DFT results

With DFT (r2SCAN), we obtain for Ga2V2S5 [P-3m1] (start: r²SCAN) a band gap of the r2SCAN starting point for G0W0 of 0.49 eV.